## Nb5IrRh4 [P4/mmm, No. 123]
HISS results
calculated energy gap: 0.00 eV